DFT results

Calculations on AuGaSeTe [R3m] (-0.5% biaxial strain in the (0001) plane) with SevenNet-0 (machine-learned potential) yield a ΔE vs. the undeformed cell of 0.383 meV/atom and an average of the two in-plane principal stresses (tension taken as positive) of -0.431 GPa.
Calculations on NbWO5 [Pmc21, no. 26] with PBEsol yield a density of states within about 0.4 eV of the Fermi energy of 0.270 states/eV per atom.
With PBEsol, we obtain for HgTe2I [Pmma, no. 51] a mean atomic volume of 32.5 Å³ per atom.
With SevenNet-l3i5+D3(BJ) (machine-learned potential), we obtain for BaSrTi2O6 (BST 50/50) [Amm2, no. 38] (-1.2% biaxial strain in the (001) plane) (remark: without LO-TO splitting) a highest Γ-point phonon frequency of 749 cm^-1.
With PBE, we obtain for t-hafnium dioxide an energy relative to the P21/c phase of 55.45 meV/atom.
Calculations on PbSi5C3Ge3 [P3m1, no. 156] (at 16 GPa) with rev-vdW-DF2 yield a mean atomic volume of 13.9 Å³ per atom.
With SCAN, we obtain for ScAlN2 [Cm, no. 8] (-1.5% biaxial strain in the (010) plane) a theoretical lowest direct bandgap of 3.756 eV.
With r2SCAN, we obtain for a sheet of Si3C5 (-1.6% biaxial strain in its plane) (remark: doubtful) an electron affinity (EA) of 4.22 eV.
With rev-vdW-DF2, we obtain for WMoS2Se2 [P-6m2, no. 187] (-3.6% biaxial strain in the (0001) plane) a ΔE vs. the undeformed cell of 42.81 meV/atom and an average of the two in-plane principal stresses (tension taken as positive) of -10.32 GPa.
Calculations on FeCo2Pt [P2/m] with EAM (force field) yield a G_Hill of 48.62 GPa, a Hill-averaged Young's modulus of 134.0 GPa, a Poisson's ratio (Voigt–Reuss–Hill average) of 0.378, a speed of sound (longitudinal, polycrystalline) of 4.379 km s⁻¹, a transverse elastic wave velocity in the polycrystal of 1.940 km s⁻¹ and a Debye temperature derived from elastic moduli of 285.9 K.
Calculations on Y2AlN3 [Immm, no. 71] with r2SCAN yield an incompressibility of 181 GPa.
Calculations on BaSnZr2O6 [P4/mmm, no. 123] (on the lattice of BaSnTi2O6) with PBE+U yield a theoretical band-gap energy of 3.28 eV.
Calculations on Ta3C2Si [P63/mmc, no. 194] with PET-OMAD-S (machine-learned potential) yield an elastic stiffness constant C44 of 189.7 GPa, a Poisson's ratio (Voigt–Reuss–Hill average) of 0.300, a speed of sound (longitudinal, polycrystalline) of 5.411 km s⁻¹, a transverse elastic wave velocity in the polycrystal of 2.889 km s⁻¹ and a Debye temperature derived from elastic moduli of 412.7 K.
With PBE, we obtain for Pt4IrAl3 [P3m1, no. 156] a density of states within about 0.2 eV of the Fermi energy of 0.503 states/eV per atom.
Calculations on MgZnGe2O6 [R3, no. 146] with PBEsol yield a me* of 0.28 m_0.
With PET-OMat-S (machine-learned potential), we obtain for Sr2Ag5Zn5 [P6mm] an incompressibility of 58 GPa.